Experimentally, unstrained RuO2 (P42/mnm) has a plasma energy of 5.22 eV (Drude term of Drude-Lorentz fit, bulk). When rutile RuO2 (+2.25% [100]/[001] shear strain) is calculated with r2SCAN meta-GGA, the average DOS within approximately ±0.2 eV of the Fermi level is 0.506 states/eV per atom, the polarization-averaged intraband plasma energy is 3.408 eV, the mean ρ0 × λ over crystal directions is 13.92 10⁻¹⁶ Ω m², the strain energy is 2.009 meV per atom and the stress in shear is 2.755 GPa.
We ran vdW-DF2 on LaNi2P2 (space group I4/mmm) (at 6 GPa) and found that its average DOS within approximately ±0.2 eV of the Fermi level is 0.447 states/eV per atom.
When WMoRuPt (space group #40) (in the NbMoRuPt lattice) is calculated with DFT (PBEsol), the average DOS within approximately ±0.2 eV of the Fermi level is 0.755 states/eV per atom.
When Mn2B2Si (space group #65) (ε_biax = -0.8% in the (001) plane) is calculated with SCAN+rVV10, the average DOS within approximately ±0.2 eV of the Fermi level is 0.289 states/eV per atom, the strain energy is 2.560 meV per atom and the average in-plane stress (σxx + σyy)/2 (tensile > 0) is -5.710 GPa.
When NbAuAl (space group #107) is calculated with MS2, the average DOS within approximately ±0.2 eV of the Fermi level is 0.563 states/eV per atom, the avg. Fermi velocity vF is 3.793 10⁵ m/s and the total-energy difference E − E_P63/mmc is -8.36 meV per atom.
When CdSb2 (space group #98) (ε_biax = -0.75% in the (110) plane) is calculated with DFT-LDA, the average DOS within approximately ±0.2 eV of the Fermi level is 0.115 states/eV per atom, the strain energy is 0.855 meV per atom and the average in-plane stress (σxx + σyy)/2 (tensile > 0) is -0.670 GPa.
When V2In (space group #139) is calculated with r2SCAN+SOC, the average DOS within approximately ±0.2 eV of the Fermi level is 0.633 states/eV per atom and the avg. Fermi velocity vF is 3.810 10⁵ m/s.
We ran r2SCAN meta-GGA on HfRuCuSi2 (space group I-4m2) and found that its average DOS within approximately ±0.2 eV of the Fermi level is 0.627 states/eV per atom.